Calculated properties

compound & system & method & remark & result \\
\hline
Al(C2H5)3* → Al(C2H5)2* + C2H5* on Cl-precovered (5.9 nm⁻²) Al/Rh-terminated RhAl(110) & lateral cell area: 1.01 nm² & harmonic transition-state theory on r2SCAN+rVV10//rev-vdW-DF2 & the same calculation in rev-vdW-DF2 missed its lab check on clean surfaces' barriers; the saddle has no imaginary mode on a rigid slab; the layer rearranges into a higher form than its reference, and a lower one may exist; any barrier to entering the layer is left out; may be too fast, as any rise to the separated fragments isn't counted & log10 of the reaction probability per collision from the gas (300 °C, if the layer doesn't block it) -1.1 \\
reaction Ru(hfac)2(CO)2* → Ru(hfac)(CO)2* + hfac* on Ru(0001) precovered with 3.8 NH per nm² & 1.59 nm² cell, hfac: hexafluoroacetylacetonate & harmonic transition-state theory on r2SCAN+rVV10//rev-vdW-DF2 & the same calculation in rev-vdW-DF2 missed its lab check on clean surfaces' barriers; any barrier to entering the layer is left out; DFT didn't follow the whole path; may be too fast, as any rise to the separated fragments isn't counted & log10 of the reaction probability per collision from the gas (300 °C, if the layer doesn't block it) 0.0 \\
the reaction Mo((CH3)3CN)2Cl2* → Mo((CH3)3CN)2Cl* + Cl* on Mo(110) precovered with 6.8 Cl per nm² & 1.75 nm² cell & harmonic transition-state theory on optB88-vdW//rev-vdW-DF2 & the same calculation in rev-vdW-DF2 missed its lab check on clean surfaces' barriers; an earlier saddle may be higher; may be too fast, as any rise to the separated fragments isn't counted & log10 of the reaction probability per collision from the gas (300 °C, if the layer doesn't block it) 0.0 \\
reaction PtF6* → PtF5* + F* on Si-terminated PtSi(011) (axes b < a < c) precovered with 5.1 F per nm² & lateral cell area: 1.58 nm² & harmonic transition-state theory on optB88-vdW//rev-vdW-DF2 & the same calculation in rev-vdW-DF2 missed its lab check on clean surfaces' barriers; the barrier may be too high, as the path starts above the reactants' lowest state; the surface itself rearranges; the layer rearranges into a higher form than its reference, and a lower one may exist; a lower path, on which other bonds change too, may exist; any barrier to entering the layer is left out; may be too fast, as any rise to the separated fragments isn't counted; further bonds break past the saddle & log10 of the reaction probability per collision from the gas (300 °C, if the layer doesn't block it) 0.0 \\
the reaction Al(CH3)2Cl* → Al(CH3)2* + Cl* on Al-terminated Al3Ta(110) precovered with 5.7 I per nm² & 1.4 nm² cell & harmonic transition-state theory on r2SCAN+rVV10//rev-vdW-DF2 & the same calculation in rev-vdW-DF2 missed its lab check on clean surfaces' barriers; the layer rearranges into a higher form than its reference, and a lower one may exist; any barrier to entering the layer is left out; may be too fast, as any rise to the separated fragments isn't counted & log10 of the reaction probability per collision from the gas (300 °C, if the layer doesn't block it) -2.5 \\
Si3H8(ads) → SiH3SiH2SiH2(ads) + H(ads) on tetragonal WSi2(112) (Si termination, Si precoverage 9.6 nm⁻²) & lateral cell area: 1.24 nm² & harmonic transition-state theory on RPBE//rev-vdW-DF2 & - & log10 of the reaction probability per collision from the gas (300 °C) -13.2 \\
Si2H6* dissociation into SiH3SiH2* and H* on the Si-terminated (112) surface of tetragonal MoSi2 with 5.6 preadsorbed I atoms per nm² & lateral cell area: 1.24 nm² & harmonic transition-state theory on RPBE//rev-vdW-DF2 & the barrier may be far too high, as the path may not begin at the reactant's lowest pose; the surface itself rearranges; the layer rearranges into a higher form than its reference, and a lower one may exist; the search may have missed a lower arrangement of the layer & log10 of the reaction probability per collision from the gas (300 °C, if the layer doesn't block it) -21.1 \\
reaction Rh(MeCp)(chd)* → Rh(MeCp)* + chd* on Rh(111) precovered with 5.7 NH per nm² & 1.57 nm² cell, chd: 1,3-cyclohexadiene & harmonic transition-state theory on RPBE//rev-vdW-DF2 & DFT didn't follow the whole path; may be too fast, as any rise to the separated fragments isn't counted & log10 of the reaction probability per collision from the gas (300 °C, if the layer doesn't block it) -20.6 \\
the reaction AlH(CH3)2* → AlH(CH3)* + CH3* on Al-terminated γ-TiAl(110) precovered with 8.8 Cl per nm² & 1.37 nm² cell & harmonic transition-state theory on optB88-vdW//rev-vdW-DF2 & the same calculation in rev-vdW-DF2 missed its lab check on clean surfaces' barriers; the layer has a lower arrangement that the search missed; the surface itself rearranges; counts from the reactant's rearranged layer; the top may be too high, as its layer is in a higher form than the reactant's; the search may have missed a lower arrangement of the layer; may include a further rebuilding of the surface; the layer is metastable & log10 of the reaction probability per collision from the gas (300 °C, if the layer doesn't block it) -0.5 \\
surface step CoH(PF3)4(ads) → CoH(PF3)3(ads) + PF3(ads) on Co/Si-terminated CoSi(100) with a preadsorbed N(CH3)2 coverage of 2.6 nm⁻² & lateral cell area: 1.56 nm² & harmonic transition-state theory on optB88-vdW//rev-vdW-DF2 & the same calculation in rev-vdW-DF2 missed its lab check on clean surfaces' barriers; only an estimate, as no saddle converged; may be too fast, as any rise to the separated fragments isn't counted & log10 of the reaction probability per collision from the gas (300 °C, if the layer doesn't block it) -6.6 \\
the reaction CoCp(CO)2* → Co(CO)2* + (Cp)* on Si-terminated CoSi2(111) precovered with 8.1 Cl per nm² & 1.49 nm² cell & harmonic transition-state theory on RPBE//rev-vdW-DF2 & the surface itself rearranges; a lower path may have been missed; only an estimate, as no saddle converged; may be too fast, as any rise to the separated fragments isn't counted; DFT didn't follow the whole path & log10 of the reaction probability per collision from the gas (300 °C, if the layer doesn't block it) -25.6 \\
transfer of one chlorine atom from AlCl3* to the surface, leaving AlCl2*, on Al3Sc(111) (Al/Sc-terminated, 4.3 preadsorbed N(CH3)2/nm²) & lateral cell area: 1.16 nm² & harmonic transition-state theory on RPBE//rev-vdW-DF2 & the saddle has no imaginary mode on a rigid slab; the surface itself rearranges; may be too fast, as any rise to the separated fragments isn't counted & log10 of the reaction probability per collision from the gas (300 °C, if the layer doesn't block it) -13.8 \\
reaction Ir(cod)(Cp)* → Ir(Cp)* + cod* on Ir(211) precovered with 5.5 H per nm² & 1.82 nm² cell, cod: 1,5-cyclooctadiene & harmonic transition-state theory on rev-vdW-DF2 & this method missed its lab check on clean surfaces' barriers; the barrier may be far too high, as the path may not begin at the reactant's lowest pose; DFT didn't follow the whole path; may be too fast, as any rise to the separated fragments isn't counted & log10 of the reaction probability per collision from the gas (300 °C, if the layer doesn't block it) 0.0 \\
MoBr4* → MoBr3* + Br* on the Si-terminated Mo3Si(110) surface with 3.7 N(CH3)2/nm² preadsorbed & lateral cell area: 1.35 nm² & harmonic transition-state theory on r2SCAN+rVV10//rev-vdW-DF2 & the same calculation in rev-vdW-DF2 missed its lab check on clean surfaces' barriers; the layer rearranges into a higher form than its reference, and a lower one may exist; the search may have missed a lower arrangement of the layer; any barrier to entering the layer is left out; may be too fast, as any rise to the separated fragments isn't counted & log10 of the reaction probability per collision from the gas (300 °C, if the layer doesn't block it) 0.0 \\
reaction Al(CH3)2Cl* → Al(CH3)Cl* + CH3* on Al-terminated θ-CuAl2(001) precovered with 3.8 (Cp) per nm² & lateral cell area: 1.83 nm² & harmonic transition-state theory on RPBE//rev-vdW-DF2 & the barrier may be far too high, as the path may not begin at the reactant's lowest pose; the layer rearranges into a higher form than its reference, and a lower one may exist; the search may have missed a lower arrangement of the layer; may be too fast, as any rise to the separated fragments isn't counted & log10 of the reaction probability per collision from the gas (300 °C, if the layer doesn't block it) -27.2 \\
the reaction Rh(CH2CHCH2)(CO)2* → Rh(CH2CHCH2)(CO)* + CO* on Si-terminated MnP-type RhSi(011) (axes b < a < c) precovered with 12.6 H per nm² & 1.58 nm² cell & harmonic transition-state theory on RPBE//rev-vdW-DF2 & the surface itself rearranges; the layer rearranges into a higher form than its reference, and a lower one may exist; no saddle was found on the path; may be too fast, as any rise to the separated fragments isn't counted & log10 of the reaction probability per collision from the gas (300 °C, if the layer doesn't block it) -20.7 \\
reaction Ni(CH2CHCH2)(Cp)* → Ni(CH2CHCH)(Cp)* + H* on Ni/Si-terminated NiSi(111) precovered with 2.6 H per nm² & lateral cell area: 1.16 nm² & harmonic transition-state theory on RPBE//rev-vdW-DF2 & the surface itself rearranges; the layer rearranges into a higher form than its reference, and a lower one may exist; may be too fast, as any rise to the separated fragments isn't counted & log10 of the reaction probability per collision from the gas (300 °C, if the layer doesn't block it) -18.4 \\
the reaction Al(CH3)2Cl* → Al(CH3)Cl* + CH3* on Al/Ni-terminated NiAl(110) precovered with 7.5 Cl per nm² & 0.94 nm² cell & harmonic transition-state theory on optB88-vdW//rev-vdW-DF2 & the same calculation in rev-vdW-DF2 missed its lab check on clean surfaces' barriers; only an estimate, as no saddle converged; may be too fast, as any rise to the separated fragments isn't counted & log10 of the reaction probability per collision from the gas (300 °C, if the layer doesn't block it) -10.8 \\
dissociation of RuF5* into RuF4* and F* on the Al-terminated RuAl(100) surface precovered with 14.9 Al atoms/nm² & lateral cell area: 1.07 nm² & harmonic transition-state theory on r2SCAN+rVV10//rev-vdW-DF2 & the same calculation in rev-vdW-DF2 missed its lab check on clean surfaces' barriers; the surface itself rearranges; the layer is metastable; may be too fast, as any rise to the separated fragments isn't counted; further bonds break past the saddle & log10 of the reaction probability per collision from the gas (300 °C) 0.0 \\
reaction HCl* → Cl* + H* on Al-terminated Al3Ti(110) precovered with 11.4 Cl per nm² & lateral cell area: 1.4 nm² & harmonic transition-state theory on rev-vdW-DF2 & this method missed its lab check on clean surfaces' barriers; the layer has a lower arrangement that the search missed; the surface itself rearranges; counts from the reactant's rearranged layer; the top may be too high, as its layer is in a higher form than the reactant's; may include a further rebuilding of the surface & log10 of the reaction probability per collision from the gas (300 °C, if the layer doesn't block it) -4.7 \\